| Crystal | Space group | Method | Remark | Result |
|---|---|---|---|---|
| Ba2Ag6InAl | C2/m | r2SCAN | - | formation energy -0.2 eV per atom |
| Y<sub>6</sub>CS<sub>2</sub> | C2/m, #12 | r2SCAN+rVV10 | metallic, and in good metals electrons carry most of the heat | bulk over shear modulus 2.10; longitudinal sound speed 4.78 km/s; transverse sound speed 2.58 km/s; mean sound speed 2.88 km/s; Debye temperature 293 K; minimum lattice thermal conductivity 0.65 W/(m K) |
| Rh<sub>5</sub>Ni<sub>2</sub>Cr | I4/mmm, #139 | r2SCAN | - | absorption of a small sphere in water (400 to 700 nm) 8.5 μm²/μm³; absorption of a small sphere in water (700 to 1350 nm) 2.3 μm²/μm³ |
| CmSeI | Pmmn | r2SCAN+rVV10 | - | calculated band gap with spin-orbit coupling 2.21 eV |
| Zr4Cu3Ga | Pmm2 | r2SCAN | - | states at the Fermi level 0.89 per eV per atom |
| NaCO2Br | C2/m | r2SCAN with spin–orbit coupling | - | valence spin splitting 0.00 meV; valence spin splitting coefficient α 0.00 eV Å; conduction spin splitting 0.00 meV; conduction spin splitting coefficient α 0.00 eV Å |
| SrPt2Sb2 | I4/mmm | r2SCAN | - | electrons per atom (filled shells, Pt 5d) 9.2; band centre from the Fermi level (filled shells, Pt 5d) -3.45 eV; electrons per atom (filled shells, Sb 5s) 1.7; band centre from the Fermi level (filled shells, Sb 5s) -10.13 eV; electrons per atom (filled shells, Sb 5p) 3.6; band centre from the Fermi level (filled shells, Sb 5p) -4.10 eV |
| SnCuBaSb | Cmcm, #63 | r2SCAN+rVV10 | - | plasma frequency 3.90 eV; rms Fermi velocity 6.81 ×10⁵ m/s; resistivity times mean free path 24.2 ×10⁻¹⁶ Ω m²; lowest plasma frequency 1.85 eV; highest plasma frequency 4.68 eV; resistivity times mean free path along best axis 16.5 ×10⁻¹⁶ Ω m² |
| Na3V(CO3)(PO4) | P21/m | r2SCAN+U | - | nearest neighbours (C–O) 1.28 Å; nearest neighbours (P–O) 1.53 Å; nearest neighbours (V–O) 2.11 Å; nearest neighbours (Na–O) 2.30 Å |
| UFr<sub>4</sub>Se<sub>4</sub> | I-42m, #121 | r2SCAN+rVV10 shifted to the HSE06 gap | - | refractive index at long wavelengths 1.91; electronic permittivity 3.66; refractive index at 589 nm 1.97; birefringence at long wavelengths 0.015; birefringence at 589 nm 0.017; Abbe number 20 |
| AgCsSiO<sub>3</sub> | C2/m, #12 | r2SCAN | - | electron density of states mass 0.78 m_e; effective density of conduction states at 300 K 1.7e+19 per cm³; distance to the next conduction band 1.39 eV; hole mass 1.4 m_e; hole density of states mass 5.5 m_e; effective density of valence states at 300 K 3.3e+20 per cm³ |
| VCaTlF<sub>6</sub> | Imma, #74 | r2SCAN+U | - | magnetic moment 0.2 μB per atom |